DFT results

crystal	symmetry	functional	volume [Å³/atom]
GaAl₂Sb₃	Imm2, orthorhombic	TM	28.7